compound; symmetry; system; theory; result
Fe1 Ni12 Pt3; No. 139; -; r²SCAN; "unit cell dimension a 5.101 Å; unit-cell edge length c 14.36 Å"
Ag3 P1 Se4; No. 31; point defect Pt_Ag (site 2 of 2), 1 in 12; GGA-PBEsol; "unit cell dimension a 7.795 Å; b-axis length 7.270 Å; unit-cell edge length c 6.490 Å; average distance from the dopant site to its 6 nearest neighbors 2.655 Å; change in average atomic volume -1.276 %"